{"compound": "4H-SiC", "space_group": "P63mc", "system": "Ge on Si's site next to S on C's site, on the hexagonal site of C and the hexagonal site of Si, net spin 0 μB at charge +2 and 1 μB at charge +1", "method": "DD-r2SCAN", "remark": "the pair isn't bound at some charges; from an extrapolated curve; such barriers missed their lab check, and real ones can be far lower", "classical thermal barrier for electron capture from the 1D configuration-coordinate model, starting charge state +2 [eV]": 0.13, "non-radiative electron-capture barrier by Marcus theory, starting from charge state +2 [eV]": 0.02, "hole capture barrier from Marcus theory (initial charge state +1) [eV]": 1.89}
{"compound": "diamond-cubic Ge", "system": "bismuth–oxygen defect pair (Bi_Ge–O_i), spin state with total moment 1 μB for defect charge 0 and 0 μB for defect charge -1", "method": "DD-r2SCAN", "remark": "one charge is never the lowest (negative U); the pair isn't bound at some charges; such barriers missed their lab check, and real ones can be far lower", "classical thermal barrier for electron capture from the 1D configuration-coordinate model, starting charge state 0 [eV]": 0.00, "non-radiative electron-capture barrier by Marcus theory, starting from charge state 0 [eV]": 0.00, "hole capture barrier from Marcus theory (initial charge state -1) [eV]": 0.00}
{"compound": "wurtzite AlN", "space_group": "P63mc", "system": "magnesium–hydrogen defect pair (Mg_Al–H_i), spin state with total moment 1 μB for defect charge +1 and 0 μB for defect charge 0", "method": "hybrid DFT (HSE06)", "remark": "such barriers missed their lab check, and real ones can be far lower", "classical hole-capture energy barrier from the crossing of the configuration-coordinate curves, initial charge 0 [eV]": 0.10}
{"compound": "monoclinic HfO2", "system": "tungsten in an interstitial position, spin state with total moment 0 μB for defect charge +4 and 1 μB for defect charge +3", "method": "hybrid DFT (HSE06)", "remark": "the spin is unsure; a lower electronic state was found; an unsure charge correction; the host also self-traps holes; such barriers missed their lab check, and real ones can be far lower", "classical hole-capture energy barrier from the crossing of the configuration-coordinate curves, initial charge +3 [eV]": 0.54, "hole capture barrier from Marcus theory (initial charge state +3) [eV]": 0.49}